Computed values

r2SCAN+rVV10 predicts that the reaction C2H5O* + H2 → EtOH + H* at a full inhibitor layer of ethanol (bound by EtOH + OH* → C2H5O* + H2O; 3.4 per nm²) on amorphous MoO3 with 4.1 × 10¹⁴ OH/cm² (model of Mo native oxide) (simulation cell cross-section 1.46 nm²) (remark: one patch of a glass that a learned potential made) has a d_H-Mo (new bond, product state) of 1.97 angstrom.
r2SCAN+rVV10 gives the reaction Ge-H* + MoO2Cl2 → Ge-(MoO2Cl2·H)* on Si0.5Ge0.5(100)-(2×1), with one H on each dimer atom (1.22 nm² cell) (remark: one random arrangement of the alloy) a d_H-Mo (new bond, product state) of 1.70 angstrom and a d_O-Ge (new bond, product state) of 1.82 angstrom.